Computed values

When Ir(CH₂CHCH₂)(CO)₃ + SiH₄ → IrH(CH₂CHCH₂)(SiH₃)(CO)₃ (gas phase, oxidative addition) is calculated with PW6B95-D3(BJ)//ωB97X-D3(BJ) (remark: the same calculation in ωB97M-V missed its lab check on transition metals' reaction enthalpies), the enthalpy of reaction at 298 K is -29.9 kJ/mol.
We ran r2SCAN+rVV10 on an unsupported 6-cation-layer Hf₀.₅Zr₀.₅O₂ (001) slab cleaved from the tetragonal P42/nmc phase (indexed on a 3.6 × 3.6 × 5.2 Å cell, Hf and Zr in alternate planes, with 4 H2O taken up on each face per 26 Å² cell) (remark: not checked against measurements; it may have no barrier to the lower form; some molecules are loosely bound and turn easily; sensitive to the arrangement of H; only metastable) and found that its average bond length of 2-fold coordinated O at the surface with the higher vacuum level is 2.02 Å, its mean net atomic charge from Bader analysis for oxygen bonded to 2 cations at the surface with the higher vacuum energy level is -1.27 e, its average bond length of 4-fold coordinated O at the surface with the higher vacuum level is 2.22 Å, its mean net atomic charge from Bader analysis for oxygen bonded to 4 cations at the surface with the higher vacuum energy level is -1.33 e, its mean d(cation–OH) for OH bonded to 2 cations on the face with higher E_vac is 2.24 Å and its average net Bader charge of OH with 2 cation neighbors at the higher-vacuum-level surface is -0.70 e.
When gaseous Sn(NHMe)(NEtMe) (name: (ethylmethylamido)(methylamido)tin) is calculated with G0W0@ωB97X-D3(BJ)//ωB97X-D3(BJ) (remark: not checked against measurements), the ionisation energy of occupied level 2, counted from the highest, degenerate levels grouped is 8.9 eV, the ionisation energy of occupied level 3, counted from the highest, degenerate levels grouped is 8.9 eV, the ionisation energy of occupied level 4, counted from the highest, degenerate levels grouped is 11.2 eV, the ionisation energy of occupied level 5, counted from the highest, degenerate levels grouped is 12.3 eV, the ionisation energy of occupied level 6, counted from the highest, degenerate levels grouped is 12.9 eV and the ionisation energy of occupied level 7, counted from the highest, degenerate levels grouped is 13.2 eV.
When a defect pair of a Fe-for-Ga substitution and a Zn-for-Ga substitution in wurtzite GaN (in its lowest form at each charge) is calculated with HSE06 (remark: not checked against measurements), the relaxation volume ΔV_rel of the 0 charge state is 1.9 Å³, the strain derivative of the formation energy in charge state 0 under tensile biaxial strain in the (001) plane is -9 meV/%, the strain derivative of the defect formation energy for uniaxial stress along [100] (tensile strain positive), charge state 0, minimum over defect orientations is -23 meV/% and the strain derivative of the defect formation energy for uniaxial stress along [100] (tensile strain positive), charge state 0, maximum over defect orientations is 35 meV/%.
When a Cl atom (bonded to Cl, and to O and Zr of the surface) of intact adsorbed Cl2 on hydroxylated monoclinic ZrO₂(1̄11) surface (4.5 bridging OH/nm²) (coverage 0.75 per nm²) is calculated with r2SCAN ΔSCF on r2SCAN+rVV10 geometries (remark: not checked against measurements; at best metastable, as a reacted form is lower; a bond of the surface opens; less sure, as electrons probably drifted into a level that the hole pulls down), the BE(Cl 2p3/2) − BE(Cl 2p3/2, Cl bonded to Cl in Cl₂ gas) is -2.83 eV and the final-state contribution to the Cl 2p3/2 core-level shift relative to Cl bonded to Cl in gas-phase Cl₂ is -2.67 eV.
When an O atom (bonded to 3 Ga; 2.64 Å from the defect) at an O vacancy holding one H (charge +1; as H on metal; the missing O was bonded to 3 Ga; nearest metals Ga at 1.6 Å, Ga at 2.8 Å, Ga at 3.0 Å, Ga at 3.1 Å and Ga at 3.3 Å) in a-Ga₂O₃ is calculated with LAK on r2SCAN geometries (remark: such values missed their lab check; a learned potential made the glass), the ¹⁷O quadrupolar coupling constant C_Q is 4.72 MHz.
We ran G0W0@ωB97X-D3(BJ)//ωB97X-D3(BJ) on gaseous Ga(O2CH) (name: (formato)gallium) (remark: not checked against measurements) and found that its ionisation energy of occupied level 2, counted from the highest, degenerate levels grouped is 11.4 eV, its ionisation energy of occupied level 3, counted from the highest, degenerate levels grouped is 13.7 eV, its ionisation energy of occupied level 4, counted from the highest, degenerate levels grouped is 15.3 eV, its ionisation energy of occupied level 5, counted from the highest, degenerate levels grouped is 16.1 eV, its ionisation energy of occupied level 6, counted from the highest, degenerate levels grouped is 16.9 eV and its ionisation energy of occupied level 7, counted from the highest, degenerate levels grouped is 20.4 eV.
We ran HSE06 (relaxed in HSE06) on one incorporated water molecule, molecular or as an OH pair, in amorphous In-Ga-O with atomic ratio In:Ga = 3:1 (at a site beside a void where it rests at charge 0 as two hydroxyls, with O bonded to In at 2.06 Å, In at 2.16 Å, and O bonded to In at 2.17 Å, In at 2.21 Å) (remark: a learned potential made the glass; not checked against measurements, and a related check on crystals missed; one site in one model; includes a lasting rearrangement of the glass) and found that its energy of two hydroxyls relative to the intact molecule is -0.55 eV.
We ran r2SCAN ΔSCF on r2SCAN+rVV10 geometries on an O atom (in CH2O; bonded to C, and to Si of the surface; accepting an H bond from O) of reacted HCHO (turned into C2H5O (with CH3 from the slab, on Si)) on TMS-functionalized α-cristobalite SiO₂(101) with 2.4 O-TMS and 2.4 OH per nm² (coverage 0.61 per nm²) (remark: not checked against measurements; one of several forms of this termination; other products may be lower) and found that its O 1s binding energy shift relative to O bonded to C in gas-phase HCHO is -2.27 eV, its initial-state term of ΔEB(O 1s) relative to O attached to C in HCHO gas is -0.41 eV and its final-state relaxation contribution to the O 1s chemical shift from oxygen bonded to carbon in the free HCHO molecule is -1.86 eV.
When a Zn atom (bonded to 4 O; 3.88 Å from the defect) (the lower in shift of 2 such) at an O vacancy (charge 0; the missing O was bonded to 4 Zn; nearest metals Zn at 1.5 Å, Zn at 1.5 Å, Zn at 1.9 Å, Zn at 2.4 Å and Zn at 3.4 Å) in amorphous Ga-Zn mixed oxide with a molar Ga-to-Zn ratio of 1:5 is calculated with r2SCAN (remark: not checked against measurements; a learned potential made the glass; with the core hole its sign may differ), the Zn 1s binding energy shift without final-state effects, relative to the Zn average in the defect-free film is -0.64 eV and the Zn 1s binding energy shift in the initial-state approximation, relative to the same atom without the defect is -0.03 eV.
When the transition state in the aqueous cleavage of the Zr-N bond of Zr(OH)3-NHZr(OH)3 (a cluster model of the oxidised surface of a nitride of Zr) by acid hydrolysis with H3O⁺ (3 further explicit waters, etchant at 1 mol/L, hydrolysis; at this point: Zr-N breaks) is calculated with B3LYP-D4/C-PCM, the Zr–N distance to the leaving group is 3.515 Å and the modulus of the imaginary frequency ωi is 83 cm^-1.
When a defect pair of a Mg-for-Al substitution and a Mg-for-Al substitution in theta-Al₂O₃ (in its lowest form at each charge) is calculated with DD-r2SCAN (remark: the supercell may bias an open shell's anisotropy; not checked against measurements), the lowest principal value of the elastic dipole tensor for q = +1, EF = E_VBM (positive = expansive) is 10.5 eV, the median eigenvalue of Pij for q = +1 and EF = Ev (positive = lattice expansion) is 19.9 eV and the largest principal value of the elastic dipole tensor in charge state +1 with the Fermi level at the VBM (positive for lattice expansion) is 22.2 eV.
When an O atom (bonded to 4 In at 2.09 to 2.42 Å) in a-In₂O₃ (defect-free, quenched sample 7) is calculated with HSE06 on r2SCAN geometries (remark: such values missed their lab check; a learned potential made the glass), the ¹⁷O quadrupolar coupling constant C_Q is -2.64 MHz.
When an In atom (neighbours O at 2.14, 2.15, 2.16, 2.18, 2.19 and 2.20 Å; nearest metal Zn at 2.95 Å; 3.23 Å from the defect) at an O vacancy with one H 2.7 Å away (charge 0; as H on metal; the missing O was bonded to 1 In, 1 Ga and 1 Zn; the metals nearest to the vacant site are In at 2.0 Å, Zn at 2.1 Å, Zn at 2.3 Å, Zn at 3.1 Å and In at 3.2 Å) in amorphous InGaZnO4 is calculated with r2SCAN (remark: a learned potential made the glass; the structure isn't a minimum in HSE06; it may ionize in a larger cell; this form is never the stable one in HSE06), the s-projected atomic spin population (PAW sphere) is 0.004 electrons, the p-orbital spin population in the atom's PAW sphere is 0.000 electrons and the on-site d spin population (PAW sphere) is 0.000 electrons.
We ran TASK on interstitial oxygen close to the interface of a-Al₂O₃ on 1L MoS₂ (2.1 Å into the amorphous Al2O3 from interface 1, bonded to 1 Al + 1 O at charge +2, bonded to 2 Al + 1 H at charge -2) (remark: one site in one model; includes a wider rearrangement of the stack; not converged with the cell's size; an unsure charge correction; its depth differs with its charge; the same calculation in HSE06 missed its lab check) and found that its effective correlation energy U_eff at charge state +1 is -1.35 eV.
When a Ga atom (neighbours O at 1.82, 1.85, 1.87 and 1.89 Å; nearest metal Ga at 2.90 Å) in amorphous Ga-Zn mixed oxide with a molar Ga-to-Zn ratio of 5:1 (defect-free, quenched sample 3) is calculated with r2SCAN (remark: not checked against measurements; a learned potential made the glass), the Ga 1s binding energy shift without final-state effects, relative to the Ga average in the defect-free film is 0.39 eV.